Calculated properties

Task: estimate the HISS result for the (100) surface of Ag2S3 in Fdd2 (6.0 Å film).
Answer: calculated E$_{gap}$ 2.18 eV

Q: What does LDA give for PdPtS$_4$ in C2/m (remark: doubtful: it relaxed to a cell whose proportions differ from the given one's by over 8%)?
A: The calculated E$_{gap}$ is 0.00 eV.

Task: estimate the PBEsol+D3(BJ) result for a (100)-oriented surface of GeK$_2$MgSe$_4$ in I$\bar{4}$2m (11.9 Å slab).
Answer: calculated E$_{gap}$ 2.13 eV

Q: What does PBEsol give for the (10-10) surface of Mn2AlO6 in P-31m (4.1 Å film)?
A: The calculated E$_{gap}$ is 0.00 eV.

Task: estimate the HSE06 result for GaN$_6$Sc$_3$Y$_2$ in C2/m.
Answer: calculated E$_{gap}$ 1.34 eV

Task: estimate the optB86b-vdW result for NbNiSn in F$\bar{4}$3m.
Answer: calculated E$_{gap}$ 0.00 eV

Task: estimate the HSE06 result for the (100) surface of YTaAl in P4/nmm (6.1 Å film).
Answer: calculated E$_{gap}$ 0.00 eV

Q: What does HISS give for Cu$_8$Pd in I4/mmm?
A: The calculated E$_{gap}$ is 0.00 eV.

Q: What does PBEsol give for a (10$\bar{1}$0)-oriented surface of Co$_4$FePt in P6/mmm (10.4 Å slab)?
A: The calculated E$_{gap}$ is 0.00 eV.

Q: What does mBEEF give for a (100)-oriented surface of GaInO$_6$W in P$\bar{4}$2$_1$m (4.7 Å slab)?
A: The calculated E$_{gap}$ is 2.66 eV.

Q: What does PBEsol give for a (110)-oriented surface of Ru$_2$ScZr in Fm$\bar{3}$m (4.5 Å slab)?
A: The calculated E$_{gap}$ is 0.00 eV.

Q: What does r²SCAN give for a (110)-oriented surface of Ag$_2$F$_5$Pd in C2/c (9.6 Å slab)?
A: The calculated E$_{gap}$ is 0.21 eV.

Task: estimate the r²SCAN result for a (10$\bar{1}$0)-oriented surface of HfMgSn$_2$ in R$\bar{3}$m (8.6 Å slab).
Answer: calculated E$_{gap}$ 0.00 eV

Q: What does TASK give for a (100)-oriented surface of Ga$_2$InN$_5$Sc$_2$ in C2/m (10.4 Å slab)?
A: The calculated E$_{gap}$ is 1.01 eV.

Task: estimate the LDA (VWN) result for Ag$_4$AlZn$_5$ in P4/mmm.
Answer: calculated E$_{gap}$ 0.00 eV

Task: estimate the HSE03+SOC result for the (100) surface of MgPt2Al in I4/mmm (4.1 Å film).
Answer: calculated E$_{gap}$ 0.00 eV

Q: What does HSE06 give for AgNiTi in I4mm?
A: The calculated E$_{gap}$ is 0.00 eV.

Task: estimate the PBEsol result for a (110)-oriented surface of MnMoV$_2$ in Fm$\bar{3}$m (6.2 Å slab).
Answer: calculated E$_{gap}$ 0.00 eV

Task: estimate the PBEsol+DMFT result for a (110)-oriented surface of CoFe$_2$MnNi$_2$ in P4/mmm (6.9 Å slab).
Answer: calculated E$_{gap}$ 0.00 eV

Task: estimate the r²SCAN result for the (110) surface of ScFeIrRh in F-43m (4.4 Å film).
Answer: calculated E$_{gap}$ 0.00 eV

Task: estimate the SG4 result for a film with its surfaces parallel to the (100) planes of Pt$_7$Rh$_3$ (thickness ≈ 14 Å, indexed as {110} in the underlying cubic cell, Au substituted for the outermost Pt).
Answer: calculated E$_{gap}$ 0.00 eV

Task: estimate the r²SCAN result for a (001)-oriented surface of CeClTe in P4/nmm (8.1 Å slab).
Answer: calculated E$_{gap}$ 0.00 eV

Q: What does r2SCAN+rVV10 give for Bi$_2$I$_2$SSe in Pm?
A: The calculated E$_{gap}$ is 1.68 eV.

Task: estimate the PBEsol result for Co$_2$Ge$_8$NiPd in C2.
Answer: calculated E$_{gap}$ 0.00 eV

Q: What does r2SCAN+rVV10 give for Cr$_3$Pt$_5$ in Cmmm?
A: The calculated E$_{gap}$ is 0.00 eV.

Task: estimate the HSE06 result for SrMgPdAg in R3m.
Answer: calculated E$_{gap}$ 0.00 eV

Q: What does PBEsol give for a (001)-oriented surface of AlHf$_8$ in I4/mmm (4.3 Å slab)?
A: The calculated E$_{gap}$ is 0.00 eV.

Q: What does HSE06 give for a (110) film of BeSnSb2 (about 11 Å thick (on the ordered crystal's own axes))?
A: The calculated E$_{gap}$ is 0.31 eV.

Task: estimate the HSE12s result for Zr2N2O in C2/m.
Answer: calculated E$_{gap}$ 3.07 eV

Q: What does r2SCAN+rVV10 give for a (010)-oriented surface of HfNbNiSi$_2$ in C2/m (3.8 Å slab)?
A: The calculated E$_{gap}$ is 0.00 eV.

Task: estimate the HISS result for a (001)-oriented surface of Ni$_7$Pt$_5$ in C2/m (11.0 Å slab).
Answer: calculated E$_{gap}$ 0.00 eV

Task: estimate the r²SCAN result for a film with its surfaces parallel to the (0001) planes of Ir$_2$Mg$_6$Rh (approximately 8 Å thick, indexed in the unit cell of the ordered structure).
Answer: calculated E$_{gap}$ 0.00 eV